PBEsol gives Ti6ZnSb in P-6m2, hexagonal a shear elastic modulus of 39 GPa and a Young's modulus of elasticity of 106 GPa.

r2SCAN+rVV10 gives Bi4Te5Se in C2/m a cell volume per atom of 35.0 Å^3/atom.

HSE06 predicts that orthorhombic perovskite YGaO3 has a calculated energy gap of 5.92 eV.

r2SCAN+rVV10, against HSE06's band edges gives interstitial Zn in K3DyAs2S8 in C2/c (remark: 4f levels left out) a donor transition level below the conduction band minimum of 1.46 eV, an acceptor level position above E_v of 1.98 eV and a depth of the defect's deepest level from the nearer band edge of 1.31 eV.